formula; symmetry; functional; electronic band gap at the r2SCAN+SOC level [eV]
Ca2MgF6; P4_2/mnm; r2SCAN with spin–orbit coupling; 7.64
NaAs4O6At; P6/mmm; r2SCAN with spin–orbit coupling; 2.53
K2GeBr2Cl2; I4/mmm; r2SCAN with spin–orbit coupling; 1.44
tetragonal perovskite cesium lead iodide dibromide; P4/mbm; r2SCAN with spin–orbit coupling; 1.02
olivine-type Mg2SnSe4; -; r2SCAN with spin–orbit coupling; 1.76
SrCaF4; P4/mmm; r2SCAN with spin–orbit coupling; 7.60
C5H4Cl2N2O; Pna2_1; r2SCAN with spin–orbit coupling; 3.87
K2NiF4-type Rb2ZnF4; I4/mmm; r2SCAN with spin–orbit coupling; 5.16
Na3Th(PO4)(P2O7); P-1; r2SCAN with spin–orbit coupling; 5.69
BaSrNF; R3m; r2SCAN with spin–orbit coupling; 2.21
CdGaAlSe4; I-4; r2SCAN with spin–orbit coupling; 2.10
AgC12N2H8Cl; C2; r2SCAN with spin–orbit coupling; 1.55
C16H12N8S2; P-1; r2SCAN with spin–orbit coupling; 2.11
Cs2Ce(BO3)2; R-3m; r2SCAN with spin–orbit coupling; 1.47
CaN2F2; C2/m; r2SCAN with spin–orbit coupling; 6.66
Na2Pd(SeO4)2; P-1; r2SCAN with spin–orbit coupling; 2.06